CoAgAlAs [Pm] by GGA-PBE → cell parameter a 6.628 angstrom, length of lattice vector b 2.990 angstrom, c-axis lattice parameter 6.642 angstrom, mass density 7.137 g/cm3, ⟨dNN⟩ 2.448 angstrom, β (conventional cell) 108.2 °
MoHfN₂ [P6̄m2] by DFT-LDA (remark: doubtful: it includes the strain energy of another functional's geometry) → ΔEf -1.5 eV/atom
CuScOTe [Pmm2] by GGA-PBEsol (remark: doubtful) → GH 39.54 GPa, E_Hill 102.1 GPa, VRH Poisson's ratio 0.291, polycrystalline longitudinal elastic wave velocity vl 4.761 km/s, transverse elastic wave velocity in the polycrystal 2.586 km/s, Debye temperature from elastic constants 329.6 K
MnCdTe₂ [P3m1], at 1.5 GPa by PBEsol0 → maximum local spin moment 4.468 μB
ScAlN2 [Cm], -1.5% uniaxial strain along [001] by LAK → calculated E_gap 3.0 eV
ordered Mg₀.₈Zn₀.₂O [I4/m], +2% biaxial strain in the (001) plane, other dimensions held by rigid-ion Morse (force field) → strain energy per atom 8.814 meV/atom, average in-plane normal stress (+ tensile, − compressive) 7.026 GPa
4H-ZnS, started as P63mc by MACE-MPA-0 (machine-learned potential) → ΔEf -0.8 eV/atom [observed: ZnS (zinc blende, F-43m): formation enthalpy = -203 kJ/mol, or -1.05 eV/atom (298 K)]
Al₂PdLi [Fm3̄m], at 5 GPa by PET-MAD-S 1.6 (machine-learned potential) → polycrystalline longitudinal elastic wave velocity vl 6.310 km/s, transverse elastic wave velocity in the polycrystal 3.566 km/s, Debye temperature from elastic constants 498.1 K
Ru₂Sr₃O₇ [I4/mmm] by r²SCAN → cell parameter a 3.945 angstrom, c-axis lattice parameter 20.34 angstrom, mass density 6.054 g/cm3, ⟨dNN⟩ 2.124 angstrom [observed: a = 3.89, c = 20.732 Å (body-centred tetragonal, n=2 Ruddlesden-Popper, single crystal)]
Lu2CdSe4 [Fd-3m] by revPBE → calculated smallest valence-to-conduction band gap at the same k-point 0.663 eV
TiZrBa₂O₆ [P4mm], -1.2% biaxial strain in the (001) plane by rigid-ion Morse (force field) (remark: doubtful) → strain energy per atom 4.317 meV/atom, average in-plane normal stress (+ tensile, − compressive) -4.267 GPa
ZrSi₃O₈ [Fmm2], +3% biaxial strain in the (100) plane by r²SCAN → strain energy per atom 15.69 meV/atom, average in-plane normal stress (+ tensile, − compressive) 4.327 GPa
Ni₂FeMo [Pmmm], +2% biaxial strain in the (001) plane by GGA-PBEsol → calculated E_gap 0.0 eV
Sb₂Te₃ [R3̄m], at 8 GPa by PBE+D3(BJ) → cell parameter a 4.045 angstrom, c-axis lattice parameter 29.07 angstrom, mass density 7.574 g/cm3, ⟨dNN⟩ 2.951 angstrom, shortest bond length from Sb to its first coordination sphere 2.930 angstrom, distance from antimony to the furthest atom in its first coordination sphere 3.037 angstrom [observed: Sb2Te3 (R-3m) at ambient pressure: density = 6.29 g/cm³ (solid at its melting point); Sb2Te3 (tetradymite type, R-3m) at ambient pressure: a = 4.25, c = 30.4 Å (hexagonal axes)]
Sn₂GeSiO₈ [P2] by r²SCAN (remark: doubtful) → harmonic mean of the directional hole effective masses 2.185 m_e
Pd₂Si₃ [P3̄m1] by GGA-PBE → ΔEf -0.2 eV/atom
GaIn₃Se₂S₂ [P3m1] by r2SCAN+rVV10 → calculated smallest valence-to-conduction band gap at the same k-point 0.959 eV
HgCdSTe [P4/mmm] by RPBE → near-Fermi-level density of states (DOS, window half-width ≈ 0.2 eV) 0.282 states/eV per atom, mean Fermi velocity ⟨vF⟩ 6.275 10⁵ m/s
Ba2PbO4 [Pbam] by GGA-PBEsol → static relative permittivity 17
GaIn₄ScN₆ [C2/m], -2.4% biaxial strain in the (001) plane, other dimensions held by GGA-PBEsol → strain energy per atom 21.05 meV/atom, average in-plane normal stress (+ tensile, − compressive) -12.35 GPa
ordered Sn₀.₅Ge₀.₅S [Cm] by DFT-LDA → cell parameter a 6.762 angstrom, length of lattice vector b 3.874 angstrom, c-axis lattice parameter 6.758 angstrom, mass density 5.074 g/cm3, ⟨dNN⟩ 2.631 angstrom, β (conventional cell) 109.2 °
MoCr₂TaCN₃ [P3m1] by r²SCAN → N(EF) 0.376 states/eV per atom
VTi₂CN₂ [P3̄m1], +1.6% uniaxial strain along [0001] by PET-MAD-S 1.6 (machine-learned potential) → volume 10 Å3/atom
Cu₂AsBr [P3m1], -3% uniaxial strain along [11-20] by GGA-PBE → volume 21 Å3/atom